First-principles data

monoclinic HfO2 (space group P2_1/c), (Va(O) + In(Hf)) complex, in its lowest form at each charge | HSE06 hybrid DFT (remark: the supercell may bias an open shell's anisotropy; not checked against measurements) | minimum eigenvalue of the elastic dipole tensor P(q = +2), electron chemical potential at the VBM (positive for a defect that expands the host): 1.0 eV | intermediate principal value of the elastic dipole tensor (positive = expansive) for charge state +2, Fermi level at the VBM: 3.1 eV | highest elastic dipole principal value for the defect with charge +2, Fermi level at the top of the valence band (expansion positive): 7.3 eV
4H-SiC (space group P63mc), Mg on Si's site next to S on C's site, in its lowest form at each charge | DD-r2SCAN (remark: not checked against measurements) | minimum principal component of the elastic dipole tensor for q = 0 (positive = expansive): 15.2 eV | second-largest principal component of the elastic dipole tensor for charge state 0 (positive if the defect expands the lattice): 26.5 eV | largest principal value of the elastic dipole tensor in charge state 0 (positive for lattice expansion): 26.5 eV